When a shorted capacitor of polar (Pca21) Hf0.5Zr0.5O2 (001) between Ta-ended TaN(111) electrodes (8 cation planes thick, ordered alloy, rock-salt TaN strained to fit the film, abrupt single-domain model, polarization counted from cubic fluorite, with 1/2 F added for each outermost cation at its top interface, polarized away from the top interface, at the interface that the polarization points toward) is calculated with r2SCAN+rVV10 (remark: not checked against measurements; an electrode reconstructed), the density of atomic contacts across the interface between film-side Hf and electrode-side Ta is 15.1 per nm², the closest Hf(film)···Ta(electrode) contact is 2.92 Å and the mean interfacial bond length between film Hf and electrode Ta is 3.36 Å.